Simulation summary

We ran r2SCAN+rVV10 on orthorhombic RbReO4 (Pnma) and found that its theoretical density is 5.33 g/cm^3, its energy relative to competing phases is 7 meV/atom and its cohesion energy is 5.42 eV/atom. When RbReO4 (H0_4, I41/a) is measured, the density is 4.99 g/cm³.